Calculated properties

1. an extra He atom in amorphous Ti37Al27C36, mean over cells, at the highest saddle of the easiest endless path: DFT-r2SCAN (remark: a learned potential made the glass) closest host-atom distance from He 1.92 angstrom, helium coordination number 4